According to rev-vdW-DF2, Mo(CH2CHCH2)Cp(CO)2 adsorbed on Mo(110) precovered with 9.1 NH per nm² (1.75 nm² cell) (remark: the layer has a lower arrangement that the search missed) has a shortest bond from adsorbate Mo to surface Mo of 2.73 Å, a nearest surface Mo distance from adsorbate C of 2.07 Å, a nearest surface Mo distance from adsorbate H of 2.16 Å, a nearest surface Mo distance from adsorbate O of 2.07 Å, a maximum Mo–C bond distance in the adsorbate of 2.45 Å and a longest C-C bond length in the adsorbate of 1.54 Å.